Q: What does HSE06-D3(BJ)//r2SCAN+rVV10 give for the etch step (*NH)SiF2(CH3) + HCl(g) → *NH2 + SiClF2(CH3)(g) (HCl breaking the last Si-N back bond) on hydroxylated α-cristobalite SiO2(101) (4.9 OH/nm², single silanols) (cell area 1.63 nm²) (remark: r2SCAN+rVV10 missed its lab check on barriers; a higher saddle may lie on the way; the saddle covers only a later part of the step; the saddle covers only part of the step)?
A: The reverse barrier (from the adsorbed products) is 0.55 eV.

Q: What does RPBE//r2SCAN+rVV10 give for the reaction SiH(NMe2)3 → SiH(NMe2)2* + NMe2* (dissociative adsorption) on bare Si(100), with buckled dimers (p(2×2)) (1.18 nm² cell) (remark: r2SCAN+rVV10 missed its lab check on barriers; other bonds change too)?
A: The reverse barrier is 1.55 eV.